Simulation summary

Crystal & Space group & System & Functional & Remark & Result \\
\hline
Hf$_{3}$NbC$_{4}$ & Cmmm, no. 65 & point defect $\mathrm{O_{C}}$ (next to 4 Hf and 2 Nb), 1/16 substitution & r2SCAN meta-GGA & - & lattice constant a 6.515 Å; lattice constant b 9.177 Å; lattice constant c 3.251 Å; mean distance from the doped site to its 6 nearest neighbours 2.382 Å; change in volume per atom 0.134 % \\
Sc$_{6}$ZnSe$_{5}$ & C2/m, no. 12 & - & HISS & - & density of states within about 0.4 eV of the Fermi level 0.290 states/eV per atom \\
InGa5P6 & Pmm2 & - & PBEsol+D3 & - & theoretical widest gap near the Fermi level 1.343 eV; theoretical gap between filled and empty levels 1.343 eV \\
MgY$_{2}$Au & - & (110)-oriented slab, roughly 8 Å in thickness, outermost Au sites occupied by Hg & DFT (PBEsol) & - & mean distance to the nearest neighbour 3.110 Å; height between the outermost atoms 5.379 Å; distance from a replaced site to the nearest atom of the rest of the film 3.090 Å \\
NbNi2 & P63/mmc & - & BEEF-vdW & - & density of states within about 0.4 eV of the Fermi level 1.379 states/eV per atom \\
ordered Ga$_{0.625}$Al$_{0.375}$P & Pm, no. 6 & point defect $\mathrm{Si_{P}}$ (site 1 of 8), 1/16 substitution & r2SCAN meta-GGA & doubtful: the moment doesn't fit the electron count, so bands are partly filled on this k-mesh & net spin moment of the cell 0.527 μB; largest spin moment on one atom 0.113 μB \\
(0001)-oriented Co$_{3}$Ga$_{2}$Al$_{2}$ surface & R-3m, no. 166 & 6.4 Å thick layer & HISS & - & theoretical band gap 0.0 eV \\
MgLaZnIn$_{2}$ & I-4m2, no. 119 & neutral point defect $\mathrm{V_{Zn}}$, 25-atom cell, chemical potentials of the pure elements & SOGGA & doubtful: it includes the strain energy of another functional's geometry & formation energy 1.5 eV \\